At the DFT (PBEsol) level, NbGa (space group P21/m, #11) shows a near-Fermi-level density of states (DOS, window half-width ≈ 0.4 eV) of 0.315 states/eV per atom.
At the DFT (PBEsol) level, ordered Ba0.25Sr0.25Ca0.5AuAg (space group C2/m, #12) shows a near-Fermi-level density of states (DOS, window half-width ≈ 0.4 eV) of 0.352 states/eV per atom, a highest Gamma-point phonon wavenumber of the calculated cell of 185.8 cm⁻¹ and a BaCaAu2Ag2–SrCaAu2Ag2 mixing energy (P-3m1 endmembers as reference) of 2.298 meV per atom.
According to rVV10, PtSSe (space group P2/m) has a near-Fermi-level density of states (DOS, window half-width ≈ 0.4 eV) of 0.203 states/eV per atom.
At the r2SCAN+rVV10 level, titanium(IV) selenide (TiSe2) (space group Fd-3m, #227) (on the lattice of TiS2) shows a near-Fermi-level density of states (DOS, window half-width ≈ 0.4 eV) of 0.240 states/eV per atom.
According to r2SCAN-L, YLu3Ag2O4 (space group Amm2) has a near-Fermi-level density of states (DOS, window half-width ≈ 0.4 eV) of 0.181 states/eV per atom.
At the DFT (PBEsol) level, In3Al2GaP6 (space group C2/m, #12) shows a near-Fermi-level density of states (DOS, window half-width ≈ 0.4 eV) of 0.456 states/eV per atom.
At the r2SCAN meta-GGA level, WTiMo2Te8 (space group Pmm2) shows a near-Fermi-level density of states (DOS, window half-width ≈ 0.4 eV) of 0.440 states/eV per atom.
At the r2SCAN meta-GGA level, ordered PbGe0.5Si0.5Se4 (space group C2/m, #12) shows a near-Fermi-level density of states (DOS, window half-width ≈ 0.4 eV) of 0.278 states/eV per atom.
At the DFT-LDA level, fcc Y (space group Fm-3m) shows a near-Fermi-level density of states (DOS, window half-width ≈ 0.4 eV) of 1.426 states/eV per atom.
At the DFT-LDA level, HfMoCN (space group P31m, #157) shows a near-Fermi-level density of states (DOS, window half-width ≈ 0.4 eV) of 0.434 states/eV per atom.
At the HISS level, KRbAuBr3Cl (space group Pm, #6) shows a near-Fermi-level density of states (DOS, window half-width ≈ 0.4 eV) of 0.306 states/eV per atom, a highest Gamma-point phonon wavenumber of the calculated cell of 243.3 cm⁻¹ and a Rb2AuBr3Cl–K2AuBr3Cl mixing energy (Amm2 endmembers as reference) of 0.304 meV per atom.
At the LDA+U level, LuAg2In (space group I4/mmm, #139) shows a near-Fermi-level density of states (DOS, window half-width ≈ 0.4 eV) of 0.329 states/eV per atom.
At the DFT (PBEsol) level, CrNiSe2 (space group P-31m, #162) (remark: not the ground state) shows a near-Fermi-level density of states (DOS, window half-width ≈ 0.4 eV) of 0.714 states/eV per atom, a near-E_F spin polarization of 16.02 %, an arithmetic mean of the Voigt and Reuss shear moduli of 28.27 GPa, an isotropic Young's modulus in the Voigt–Reuss–Hill (VRH) scheme of 77.40 GPa, an elastic stiffness coefficient c11 of 132.5 GPa and an elastic stiffness coefficient c12 of 80.53 GPa.
At the r2SCAN meta-GGA level, Ti6Nb2PdPt3 (space group I4mm, #107) shows a near-Fermi-level density of states (DOS, window half-width ≈ 0.4 eV) of 1.081 states/eV per atom and a highest Gamma-point phonon wavenumber of the calculated cell of 287.6 cm⁻¹.
At the HSE06 hybrid DFT level, Ti3AgN2 (space group P63/mmc, #194) (remark: doubtful: the average over energy may be far from the value at the Fermi level itself, and can even change the other way) shows a near-Fermi-level density of states (DOS, window half-width ≈ 0.4 eV) of 0.453 states/eV per atom.
At the OFR2 level, Hf2Zr3NbN6 (space group P-6m2) shows a near-Fermi-level density of states (DOS, window half-width ≈ 0.4 eV) of 0.296 states/eV per atom.